Computed values

Crystal, System, Functional, Remark, "Segregation energy per Lu atom from the film center, negative if favored [eV per Lu]"
a free-standing (100) film of 6 cation layers cut from polar orthorhombic (Pca21) HfO2, "polar axis c, 1×2 cell, bare, doped with 2 Lu for Hf and 1 O vacancy per 51 Å² cell, dopants in the second cation layer", PBEsol on r²SCAN+rVV10 geometries, the same calculation in r2SCAN+rVV10 missed its lab check; the doped film is only metastable with the dopants in the middle; includes a rearrangement of a face with the dopants in the middle, -0.155